DFT results

[RPBE + a wind-force scattering model] PtSi (Pnma), jump of one host Pt atom into a neighboring Pt vacancy, 2.87 Å jump with fractional vector -0.5, 0, 0.12 (remark: the same calculation in r2SCAN missed its lab check; the crystal distorts easily, so it may depend on the cell; its sign is often wrong in transition metals): electron-wind coefficient K, the wind's effective charge times the resistivity (negative if pushed along the electron flow) (current along the jump) = -498 μΩ cm
[r2SCAN meta-GGA] AlAs (F-43m), in tension along [111], other stresses relaxed: transverse strain (perpendicular to the load and to [1-10], at 15% tensile strain) = -1.7 %, transverse strain (perpendicular to the load and to [1-10], at 17.5% tensile strain) = -1.7 %, transverse strain (perpendicular to the load and to [1-10], at 18.8% tensile strain) = -1.7 %, transverse strain (perpendicular to the load and to [1-10], at 20% tensile strain) = -1.7 %
[HISS + transition-state theory with r2SCAN prefactors] an O vacancy in amorphous In-Ga-Zn oxide (In:Ga:Zn = 2:1:2) (remark: a learned potential made the glass; not checked against measurements): standard deviation over samples of the activation energy of the defect's diffusivity (charge +2, 100 to 400 °C) = 0.10 eV
[PBE0-D3(BJ)/SMD//B3LYP-D4] aqueous conversion of H₃PO₄ and SiH(OH)₂(NHSiH₃) into SiH₃(NH₂) and P(O)(OH)₂(OSiH(OH)₂), 1 M undissociated species in pure water, implicit solvent only (remark: checked against only a few measurements): Gibbs energy of reaction at 25 °C = -27.8 kJ/mol
[ωB97X-D3(BJ)] gaseous NI, name: nitrogen monoiodide: N-I distance = 1.954 Å
[RPBE//rev-vdW-DF2] surface reaction CH₃CO_ads → CH₂CO_ads + H_ads on Ir(111) with 7.8 × 10¹⁴ cm⁻² of preadsorbed CO, lateral cell area: 1.03 nm² (remark: not checked against measurements; the layer rearranges into a higher form than its reference, and a lower one may exist): reaction energy (each species adsorbed separately) = 0.81 eV
[r2SCAN meta-GGA] interstitial H near the interfaces of the HfO₂/SiO₂ stack on Si(110), 2.7 Å into the amorphous SiO2 from interface 3, the second interface of SiO2 with HfO2, bonded to 1 O at charge +1, bonded to 1 Hf at charge -1 (remark: one site in one model; one charge is only metastable; its depth differs with its charge; the same calculation in HSE06 missed its lab check): transition level above valence band of Si (+1/0) = 1.85 eV, transition level above valence band of Si (0/-1) = -0.35 eV
[r2SCAN+rVV10] h-BN, Ba at the B position: Bader charge of the Ba atom (defect charge -1) = 1.41 e